Calculated properties

Crystal, Symmetry, Method, Result
UCs₃I₆, "P4₂/m, no. 84", r2SCAN+U, site moments (U) 2.86 μB
Sb₄Se₃S₃, "P2₁/m, no. 11", r2SCAN+rVV10 shifted to the HSE06 gap, refractive index at 589 nm (nearly perpendicular to the ab plane) 3.89; refractive index at 589 nm (at 5° from a) 4.72; refractive index at 589 nm (along b) 4.90